Simulation summary

According to r2SCAN+rVV10, one Ar atom in bond-switch-generated a-SiO$_{2}$ of normal density (saddle point at a single cell's diffusion bottleneck, in an Si7O7 ring, centered 2.33 Å from the closest atom of the guest-free glass, closest contact d(Ar–O) = 2.58 Å) (remark: the glass is a bond-switching model) has a harmonic wavenumber of the guest with the glass held still (highest mode) of 230 cm-1 and a harmonic wavenumber of the guest with the glass held still (2nd highest mode) of 190 cm-1.